DFT results

With RPBE//PBE0-D3(BJ), we obtain for the gas-phase reaction Al(CH3CH(CH2)CH3)2(N(CH3)2) → Al(CH3CH(CH2)CH2)(CH3CH(CH2)CH3) + HN(CH3)2 (remark: not checked against measurements) a reaction enthalpy at 298 K of 147.8 kJ/mol.
With DFT-r2SCAN, we obtain for an O atom (bonded to 1 Ga and 3 Zn; 3.02 Å from the defect) at an O vacancy (charge +2; the missing O was bonded to 1 In, 1 Ga and 1 Zn; nearest metals Ga at 1.9 Å, In at 2.1 Å, Zn at 2.3 Å, Zn at 3.2 Å and Zn at 3.3 Å) in amorphous In-Ga-Zn oxide (In:Ga:Zn = 1:1:4) (remark: not checked against measurements; a learned potential made the glass; includes a lasting rearrangement of the glass; without the cell's charged background, about 0.2 eV higher per unit of positive charge; with the core hole its sign may differ) an initial-state O 1s binding-energy shift (relative to its element's mean in the defect-free film) of 0.83 eV and an initial-state O 1s binding-energy shift (relative to the same atom without the defect) of 0.20 eV.
Calculations on the reaction HF(g) → F(surface) + 1/2 H2(g) on Ir(111) surface carrying 1.3 adsorbed fluorine atoms per nm², with no termination before adsorption (in-plane supercell area: 0.76 nm2) with r2SCAN+rVV10 (remark: this method missed its lab check) yield a mean reaction energy (from zero up to this coverage) of 0.17 eV.
Calculations on a Mo atom (in Cl3Mo; bonded to 3 Cl, and to 4 W of the surface) of the adsorbed product of the step MoCl4* → MoCl3* + Cl* (earlier: MoCl5 dissociates at its bond to Cl) on adsorbate-free W (110) facet (adsorbate coverage of 0.88 per nm²) with PBEsol ΔSCF on r2SCAN+rVV10 geometries (remark: not checked against measurements; the product may have lower forms; less sure for a transition metal in a compound) yield a core-level Mo 3d5/2 binding-energy shift (relative to Mo bonded to 6 C in gaseous hexacarbonylmolybdenum, after adding the adsorbate-free surface's work function) of -2.30 eV.
Calculations on interstitial H near the interface of amorphous Hf0.5Zr0.5O2 on amorphous SiO2 (1.3 Å into the amorphous SiO2 from interface 1, bonded to 1 O at charge +1, bonded to 1 Si at charge -1) with DFT-r2SCAN (remark: one site in one model; one charge is only metastable; the H stays a proton, with its electrons on the stack's own atoms; the same calculation in HSE06 missed its lab check) yield a transition level above valence band of amorphous Hf0.5Zr0.5O2 (+1/0) of 4.37 eV.
Calculations on P42/nmc tetragonal HfO2, Ca on 3.12% of cation sites, compensating O vacancies on 1.56% of O sites (polar-phase (111) in-plane lattice, ε∥ = -2%, this phase in its lowest-energy epitaxial orientation, single quasirandom Hf31CaO63 supercell) with DFT-r2SCAN (remark: the same calculation in r2SCAN+rVV10 missed its lab check; the tetragonal cell is distorted, and is tetragonal only on average) yield an energy relative to the polar Pca21 film of 20.2 meV per formula unit.
Calculations on MoCl5 adsorbed on a full inhibitor layer of ethanol (bound by EtOH + OH* → C2H5O* + H2O; 5.9 per nm²) on a-HfO2 with an OH site density of 6.7 sites/nm² (1.19 nm² periodic slab model) with transition-state theory on r2SCAN+rVV10 (remark: not checked against measurements; one patch of a glass that a learned potential made; with estimated vibrations) yield a Arrhenius activation energy of molecular desorption (400 °C) of 0.55 eV, a log10 of the prefactor of molecular desorption in s⁻¹ (400 °C) of 16.5, a log10 of the rate constant of molecular desorption in s⁻¹ (250 °C) of 11.3, a log10 of the rate constant of molecular desorption in s⁻¹ (400 °C) of 12.5 and a log10 of the rate constant of molecular desorption in s⁻¹ (550 °C) of 13.2.
Calculations on Cl_i defect in amorphous In-Ga-Zn oxide, cation ratio In:Ga:Zn = 1:1:2 (site where the -1 charge state is a chloride anion, Cl coordinated to three Zn atoms at 2.25, 2.37 and 2.55 Å, EF at the conduction band edge, with respect to 1/2 Cl2) with DFT-HSE06 (remark: a learned potential made the glass; not checked against measurements; one site in one model) yield a formation energy (charge -1) of -0.61 eV.
Calculations on the wet-etch step in which aqueous OH⁻ cleaves the Ge-H bond of the Ge cluster model GeH(GeH3)(OH)-H (3 additional explicit H₂O, etchant at 1 mol L⁻¹, associative reaction path) with ωB97M-V/SMD//B3LYP-D4 (remark: this method missed its lab check; ωB97M-V's barriers for Ge and SiGe are far above those from measured etch rates) yield a Gibbs energy barrier at 25 °C (largest rise from the reactants or any minimum reached first) of 105.7 kJ/mol, a log10 of the Eyring rate per bond in s⁻¹ (25 °C, 1 mol/L of etchant) of -5.7 and a log10 of the second-order Eyring rate constant per bond in L mol⁻¹ s⁻¹ (25 °C, dilute limit) of -5.7.
With DFT-r2SCAN, we obtain for the (C_i–N_i) defect complex in 4H-SiC (4H polytype, charge +1, Cs symmetry, local vibrational mode: the highest of 5) a share of the mode's kinetic energy (on the defect's C) of 0.61, a share of the mode's kinetic energy (on a C 1.34 Å from the defect's C) of 0.29, a share of the mode's kinetic energy (on a C 1.42 Å from the defect's C) of 0.09 and an angle of the motion from the c axis (for the defect's C) of 33 degrees.
Calculations on Ti on Ga's site in beta-Ga2O3 (space group C2/m) (charge +1, on the Ga site with 6 O at 1.94 to 2.08 Å, atom: O with 2 Ga at 1.87 to 2.03 Å and 1 Ti at 1.88 Å, 1.9 Å from the defect) with r2SCAN ΔSCF (remark: such values missed their lab check) yield a core-level O 1s binding-energy shift (relative to the same site in the perfect crystal) of 0.69 eV, a core-level O 1s binding-energy shift (relative to the mean over O's sites in the perfect crystal) of 0.47 eV, an initial-state part of the O 1s shift (relative to the same site in the perfect crystal) of 0.98 eV and a final-state (screening) part of the O 1s shift (relative to the same site in the perfect crystal) of -0.29 eV.
Calculations on a Zn atom (bonded to 5 O; to 4 O without the defect; 2.39 Å from the defect) at interstitial H (charge +1; as a hydroxyl; nearest metals Zn at 2.3 Å, Zn at 2.4 Å, Ga at 2.5 Å, Ga at 2.8 Å and In at 3.2 Å) in amorphous InGaZnO4 generated with a cooling rate of 270 K/ps with HSE06 on r2SCAN geometries (remark: such values missed their lab check; a learned potential made the glass) yield a quadrupole coupling C_Q of ⁶⁷Zn of -17.0 MHz.
With HISS, we obtain for chlorine substituting for oxygen in amorphous indium gallium zinc oxide (In:Ga:Zn = 1:2:1) (O site originally coordinated by two Ga (1.84, 1.93 Å), one In (2.10 Å) and one Zn (2.30 Å)) (remark: a learned potential made the glass; not checked against measurements; one site in one model; the ion has left its site, so it's more like an interstitial near a neutral vacancy; includes a lasting rearrangement of the glass) a transition level below conduction band (+1/-1) of -0.19 eV.
Calculations on the gas-phase reaction ScCl3(NHMe2) → ScCl3 + HNMe2 with a collision-limit estimate on ωB97M-V//PBE0-D3(BJ) (remark: not checked against measurements) yield a log10 of an upper bound on the high-pressure rate constant in s⁻¹ (200 °C) of -0.9, a log10 of an upper bound on the high-pressure rate constant in s⁻¹ (300 °C) of 2.4 and a log10 of an upper bound on the high-pressure rate constant in s⁻¹ (400 °C) of 4.8.
Calculations on the gas-phase dissociative electron attachment e⁻ + IrO2Cl → IrO2⁻ + Cl with B2GP-PLYP-D3(BJ)//ωB97X-D3(BJ) (remark: not checked against measurements) yield a thermochemical threshold energy at 0 K of 0.11 eV.
Calculations on an isolated neutral F–Ti atom pair (b = 0 trajectory on the lowest electronic state found, as a function of relative translational energy) with scalar-relativistic MP2 (remark: not checked against measurements) yield a distance of closest approach (at 1 eV) of 1.292 Å, a distance of closest approach (at 3 eV) of 1.250 Å, a distance of closest approach (at 10 eV) of 1.148 Å, a distance of closest approach (at 30 eV) of 0.982 Å, a distance of closest approach (at 100 eV) of 0.754 Å and a distance of closest approach (at 300 eV) of 0.570 Å.
Calculations on an O atom (bonded to 2 Ga and 1 Zn; to 3 Ga and 1 Zn without the defect; 1.91 Å from the defect) at an O vacancy (charge +2; the missing O was bonded to 1 Ga and 2 Zn; nearest metals Ga at 1.9 Å, Zn at 2.9 Å, Ga at 2.9 Å, Zn at 3.0 Å and Zn at 3.1 Å) in amorphous Ga-Zn oxide (Ga:Zn = 2:1) with DFT-r2SCAN (remark: such values missed their lab check; a learned potential made the glass) yield a quadrupole coupling C_Q of ¹⁷O of 3.97 MHz and a field-gradient asymmetry η of 0.80.
Calculations on an O atom (bonded to 1 In, 1 Ga and 2 Zn; 3.50 Å from the defect) at interstitial H (charge +1; as a hydroxyl; nearest metals Ga at 2.7 Å, In at 2.8 Å, In at 2.8 Å, In at 2.8 Å and Zn at 2.9 Å) in amorphous In-Ga-Zn oxide (In:Ga:Zn = 3:1:2) with DFT-r2SCAN (remark: not checked against measurements; a learned potential made the glass; includes a lasting rearrangement of the glass; without the cell's charged background, about 0.2 eV higher per unit of positive charge; with the core hole its sign may differ) yield an initial-state O 1s binding-energy shift (relative to its element's mean in the defect-free film) of 0.63 eV and an initial-state O 1s binding-energy shift (relative to the same atom without the defect) of -0.13 eV.
With scalar-relativistic LDA, we obtain for an isolated neutral Ti–Pt atom pair (b = 0 trajectory on the lowest electronic state found, as a function of relative translational energy) (remark: not checked against measurements) a distance of closest approach (at 300 eV) of 0.851 Å, a distance of closest approach (at 1000 eV) of 0.635 Å and a distance of closest approach (at 3000 eV) of 0.4538 Å.
With DFT-r2SCAN, we obtain for the point defect Ti_i in rhombohedral LaAlO3 a distance from the Ti atom to its nearest neighbour, O (charge +1) of 2.00 Å and a distance from the Ti atom to its nearest neighbour, O (charge 0) of 2.02 Å.
Calculations on a fully strained (unrelaxed in-plane) epitaxial Nb layer on Ag(100) with DFT-PBEsol (remark: the same calculation in r2SCAN+rVV10 missed its lab check on wetting; the program warned about an electronic state) yield a binding energy per atom of the first monolayer against free atoms (positive if bound) of 6.38 eV.
Calculations on P replacing N at a screw-type threading dislocation with a c-type Burgers vector in GaN (space group P63mc, No. 186) (screw dislocation, b = [0001], line parallel to b, lowest-energy core configuration found, 1 defect per 10.4 Å of dislocation length) with DFT-r2SCAN (remark: this method missed its lab check in Si; the core shifts or is rebuilt, so it depends on the defects' spacing) yield a binding energy to the dislocation (positive if they attract, Fermi level 1.02 eV above the valence band) of 3.53 eV and a binding energy to the dislocation (positive if they attract, Fermi level 2.25 eV above the valence band) of 3.11 eV.
With rev-vdW-DF2, we obtain for Mo(CH3NCH2)(N(CH3)2)3 adsorbed on Mo(110) a longest C-N bond length within the adsorbate of 1.48 Å.
Calculations on the (Fe_i–H_i) defect complex in Si (spin magnetic moments of 2 and 3 μB in charge states +1 and 0, respectively, metastable in charge state 0) with HISS + one-dimensional multiphonon theory with HSE06 coupling (remark: one vibration describes it poorly; from an extrapolated curve; near or past the s-wave limit, so it only shows fast capture; such values missed their lab check badly, and real capture can be far faster) yield a direct multiphonon capture cross-section at 300 K (electron capture at charge +1) of 2.4e-13 cm².